First-principles data

We ran B2GP-PLYP-D3(BJ)//ωB97X-D3(BJ) on gaseous GeH(NH2)3 (name: triaminogermane) (remark: not checked against measurements) and found that its vertical ionization energy is 9.17 eV and its IE_ad is 8.56 eV.